## tetragonal Th2Zn [No. 140]
r²SCAN results
colour CIELAB (L*): 90
colour CIELAB (a*): 0.00
colour CIELAB (b*): 0.00
colour CIELAB (C*): 0.00

## rhombohedral LaRh4O8 [No. 166]
r²SCAN results
permittivity at 633 nm (ε1): 7.1
permittivity at 633 nm (ε2): 0.32

## monoclinic Cs2KNa2ReO6 [No. 12]
r²SCAN results
distance to the next valence band: 0.06 eV

## TiRhSi [P-62m]
r²SCAN results
interband ε2 (3 eV): 21
interband ε2 (5 eV): 8.7

## tetragonal LiAg2PS4 [No. 121]
r²SCAN+SOC results
r2SCAN gap with the coupling: 2.01 eV

## monoclinic Pb2(C2O4)Cl2 [No. 12]
HSE results
theoretical band gap: 4.3 eV

## monoclinic C6H4Br2ClN [No. 14]
r²SCAN+rVV10 results
electrons per atom (filled shells, C 2p): 2.6
band centre from the valence band top (filled shells, C 2p): -5.55 eV
electrons per atom (filled shells, H 1s): 0.6
band centre from the valence band top (filled shells, H 1s): -7.07 eV
electrons per atom (filled shells, N 2p): 4.1
band centre from the valence band top (filled shells, N 2p): -5.86 eV

## monoclinic Ce3Ru2In3 [No. 12]
r²SCAN results
field gradient Vzz (Ru): 23.3 ×10²¹ V/m²
field gradient's asymmetry (Ru): 0.25
quadrupole coupling size (Ru): 259 MHz
highest NQR line (Ru): 76.9 MHz

## trigonal Eu2ZnCoO2Se2 [No. 156]
r²SCAN results
formation energy: -1.9 eV/atom

## Na2Tl(CO3)(PO4) [P21/m]
r²SCAN results
mean Bader basin volume (Na): 8.9 Å³
mean Bader basin volume (Tl): 15.8 Å³
mean Bader basin volume (C): 3.5 Å³
mean Bader basin volume (P): 2.9 Å³
mean Bader basin volume (O): 16.8 Å³

## cubic Pd2ZrIn [No. 225]
r²SCAN results
mean Bader charge (Pd): -1.00 e
mean Bader charge (Zr): 1.71 e
mean Bader charge (In): 0.29 e

## tetragonal SrRuIrGe2 [No. 119]
r²SCAN results
bulk modulus: 98 GPa

## tetragonal Zr4CuSb7 [No. 100]
r²SCAN results
formation energy: -0.6 eV/atom

## orthorhombic Ca3Pd4In4 [No. 71]
r²SCAN results
bulk modulus: 75 GPa

## orthorhombic PbAsO2Cl [No. 19]
r²SCAN results
electrons per atom (filled shells, As 4p): 1.7
band centre from the valence band top (filled shells, As 4p): -3.64 eV
electrons per atom (filled shells, O 2p): 4.9
band centre from the valence band top (filled shells, O 2p): -3.08 eV
electrons per atom (filled shells, Cl 3p): 5.5
band centre from the valence band top (filled shells, Cl 3p): -1.56 eV

## monoclinic C18H18O [No. 4]
r²SCAN+rVV10 shifted to the HSE06 gap results
refractive index at 589 nm (at 34° from c): 1.79
refractive index at 589 nm (along b): 1.84
refractive index at 589 nm (at 52° from a): 1.87

## rhombohedral Bi3As [No. 160]
r²SCAN+rVV10 results
elastic constant (C11): 89.7 GPa
elastic constant (C12): 31.7 GPa
elastic constant (C13): 26.7 GPa
elastic constant (C33): 37.3 GPa
elastic constant (C44): 16.2 GPa
elastic constant (C14): 11.2 GPa

## orthorhombic Mg3MnO4 [No. 47]
r²SCAN+U results
energy above hull: 21 meV/atom
density: 4.08 g/cm³

## monoclinic Y3Ni7As4 [No. 12]
r²SCAN results
nearest neighbours (Ni–As): 2.37 Å
nearest neighbours (Y–Ni): 2.83 Å
nearest neighbours (Y–As): 2.85 Å

## tetragonal ScTi2Co3 [No. 123]
r²SCAN results
shear modulus: 85.4 GPa
Young's modulus: 213 GPa
Poisson ratio: 0.25
density: 6.25 g/cm³
hydrostatic bulk modulus: 141 GPa
universal anisotropy index: 0.01

## monoclinic SrCO3 [No. 11]
r²SCAN results
distance to the next valence band: 0.37 eV

## rhombohedral Ag3SI [No. 146]
r²SCAN results
r2SCAN gap without the coupling: 0.97 eV
measured: Ag3SI (β, Pm-3m): optical gap 1.11 eV (298 K, annealed, photoacoustic spectroscopy)

## monoclinic FeRhIr2 [No. 12]
r²SCAN+SOC results
magnetic anisotropy constant: 2.95 MJ/m³
magnetic anisotropy energy: 1.0 meV per magnetic atom

## monoclinic TaNi2Te2Se [No. 11]
HSE results
theoretical band gap with spin-orbit coupling: 0.00 eV

## cubic K4ScNp3O12 [No. 229]
r²SCAN results
theoretical band gap with spin-orbit coupling: 0.00 eV

## NbVPt14 [P4/mmm]
r²SCAN results
formation energy: -0.4 eV/atom

## SrAuGa2Ge [Imm2]
r²SCAN results
electrons per atom (filled shells, Au 5d): 9.6
band centre from the Fermi level (filled shells, Au 5d): -5.25 eV
electrons per atom (filled shells, Ga 4s): 1.3
band centre from the Fermi level (filled shells, Ga 4s): -6.18 eV
electrons per atom (filled shells, Ga 4p): 2.3
band centre from the Fermi level (filled shells, Ga 4p): -3.31 eV

## tetragonal YSc2Mg [No. 139]
r²SCAN results
electrons per atom (filled shells, Y 4d): 2.5
band centre from the Fermi level (filled shells, Y 4d): -1.03 eV
electrons per atom (filled shells, Sc 3d): 1.8
band centre from the Fermi level (filled shells, Sc 3d): -0.77 eV

## tetragonal YSc2InC [No. 123]
r²SCAN results
mean Bader basin volume (Y): 15.9 Å³
mean Bader basin volume (Sc): 12.6 Å³
mean Bader basin volume (In): 42.4 Å³
mean Bader basin volume (C): 18.9 Å³

## orthorhombic CuScSnTe2Se [No. 63]
r²SCAN results
electron mass (along b): 0.51 m_e
electron mass (along a): 0.55 m_e
electron mass (along c): 1.3 m_e

## tetragonal La4Au [No. 139]
r²SCAN results
states at Fermi level with spin-orbit coupling: 0.96 per eV per atom

## orthorhombic BaCuSi2 [No. 59]
r²SCAN results
volume: 22 Å³/atom